Calculated properties

Within PBEsol, W₃V [Fm3̄m, No. 225] is found to have an electronic DOS in a window of about ±0.4 eV centered on the Fermi energy of 0.450 states/eV per atom, a Hill-averaged shear modulus G_H of 128.1 GPa, a Hill-averaged Young's modulus of 335.9 GPa, a Γ-point frequency of the computational cell's topmost phonon branch of 286.8 1/cm, an alloy formation energy referenced to the Im3̄m phases of vanadium and tungsten of -87.56 meV per atom and a Voigt-Reuss-Hill Poisson ratio ν_VRH of 0.311.

B1 MgO (under +2.25% shear between [001] and [110]) was studied in rigid-ion Morse (force field), where its strain energy equals 1.583 meV per atom and its shearing stress equals 2.366 GPa.

Within r²SCAN, Ni₂TiB [Fm3̄m, No. 225] is found to have a lowest optical-branch frequency at the BZ center (negative for an imaginary mode) of 111.7 1/cm.

Within HSE06@PBE, rock-salt BaSe [Fm-3m] (at 4 GPa) is found to have a calculated bandgap energy of 2.5 eV. Experiment gives BaSe (Fm-3m) at ambient pressure a band gap of 3.7 eV.

rocksalt LaP [Fm3̄m, No. 225] was studied in PET-OMAD-S (machine-learned potential), where its Hill-averaged shear modulus G_H equals 19.05 GPa, its Hill-averaged Young's modulus equals 52.06 GPa, its elastic constant C11 equals 147.8 GPa, its elastic constant C12 equals 23.51 GPa, its elastic constant C44 equals 6.11 GPa and its Γ-point frequency of the computational cell's topmost phonon branch equals 167.1 1/cm.

Within r²SCAN, VNb [Pm3̄m, No. 221] is found to have an electronic DOS in a window of about ±0.4 eV centered on the Fermi energy of 1.505 states/eV per atom.

Within PBEsol, ZnIr₂Zr [Fm3̄m, No. 225] is found to have a Voigt-Reuss-Hill Poisson ratio ν_VRH of 0.335, a speed of sound (longitudinal, polycrystalline) of 4.813 km s⁻¹, a S-wave velocity of the polycrystalline material of 2.397 km s⁻¹ and a θ_D from elastic constants of 321.8 K.

Within PBE, WTa [Pm3̄m, No. 221] is found to have an atomic volume of 17 Å3/atom.